Calculated properties

Formula & Symmetry & Case & Functional & Remark & Result & expt. \\
\hline
Ni4ZrP2 & P4_2/mnm, no. 136 & - & RPBE & - & adsorption energy of H by RPBE -0.61 eV; adsorption energy of CH3 by RPBE 0.58 eV; adsorption energy of H less that of CH3 by RPBE -1.19 eV & - \\
Ca6GeO8 (100) & Fm-3m, no. 225 & - & r2SCAN meta-GGA & with the H2O split & adsorption energy of H2O on a metal or metalloid ion -1.04 eV; adsorption energy of H2O on a metal or metalloid ion less that of NH3 -0.43 eV & - \\
trirutile NiSb2O6 & - & - & r2SCAN+U & - & free energy of adsorbed OH 2.22 eV; overpotential of oxygen evolution 0.99 V; free energy of the step from OH to O 2.18 eV & - \\
Ga2Se5 & C2/m, no. 12 & - & r2SCAN+rVV10 & - & barrier to sliding 3.37 meV/Å²; barrier to sliding, at the harder gap if there are two 3.37 meV/Å² & - \\
Sr4ZnSi3 & Amm2 & - & r2SCAN meta-GGA & the magnetic order is undecided & largest atomic moment 0.03 μB; magnetisation 0.02 T; size of the spin polarisation at Fermi level 14 % & - \\
Y3Ni & Pnma & (010) surface & r2SCAN meta-GGA & - & work function 2.9 eV & - \\
Sn15HfH64 (10-2) & P1, no. 1 & - & r2SCAN+rVV10 & - & surface energy 0.1 J/m2 & - \\
Zr3InN2 & P6_3/mmc, no. 194 & neutral In monovacancy, In-rich & r2SCAN meta-GGA & - & defect formation energy 2.9 eV & - \\
defect chalcopyrite HgGa2S4 & I-4 & - & HSE06 hybrid DFT & - & theoretical least direct gap 2.70 eV; theoretical band gap with spin-orbit coupling 2.68 eV & smallest direct gap = 2.85 eV (single crystal, 300 K, approximate, onset of direct transitions, Schottky barrier photosensitivity spectrum), band gap = 2.79 eV (thiogallate, 300 K, indirect, optical) \\
Ir4Sc5Si10 (221) & P4/mbm, no. 127 & - & r2SCAN meta-GGA & - & surface energy 1.6 J/m2 & - \\
Rb2EuF5 & Pnma & - & r2SCAN meta-GGA & - & density 4.75 g/cm³; energy above competing phases -27 meV/atom; cohesive energy 4.51 eV/atom & - \\
KTb2CuS4 & Cmcm & - & r2SCAN+rVV10 & - & shear modulus 36 GPa; Young's modulus 89 GPa & - \\
BaAl4S7 & Pmn21 & - & evGW0 from r2SCAN & - & least direct gap by evGW0 5.45 eV & - \\
InAg2BS4 (110) & I-4, no. 82 & - & r2SCAN+rVV10 & - & surface energy 0.5 J/m2 & - \\
BeZnS2 & R3m, no. 160 & - & r2SCAN meta-GGA & - & bulk modulus 86 GPa & - \\
Cu8Ga7RuO16 & P1 & - & r2SCAN meta-GGA & - & largest atomic moment 1.38 μB; magnetisation 0.09 T & - \\
SnIn2CdP4 & I-42m, no. 121 & - & G0W0 with spin-orbit coupling & - & theoretical band gap 1.2 eV & - \\
monoclinic MnCuO2 (100) & - & - & r2SCAN+U & - & adsorption energy of H2O on a metal or metalloid ion -0.43 eV; adsorption energy of CO on a metal or metalloid ion -0.27 eV; adsorption energy of CO on a metal or metalloid ion less that of H2O 0.16 eV & - \\
Zn3CdSe4 & I-42m, no. 121 & - & r2SCAN meta-GGA & - & shear modulus 25 GPa; Young's modulus 66 GPa & - \\
As2Te2S & R-3m & - & the study of doping limits (r2SCAN+rVV10, against HSE06's band edges) & - & n-type doping limit below the conduction-band bottom 0.44 eV; p-type doping limit above the valence-band top 0.16 eV; lower doping limit 0.16 eV & - \\
NbInO3 & I4_1md, no. 109 & - & r2SCAN meta-GGA & - & volume 15 Å³/atom & - \\
P4O7 & P2_1/c, no. 14 & - & r2SCAN+rVV10 & - & net moment 0.0 μB/atom & - \\
Zr9C4O2 & C2/m, no. 12 & - & r2SCAN meta-GGA & - & shear modulus 73 GPa; Young's modulus 189 GPa & - \\
TaBa2O4 & I4/mmm, no. 139 & no spin & r2SCAN meta-GGA & - & theoretical band gap 0.0 eV & - \\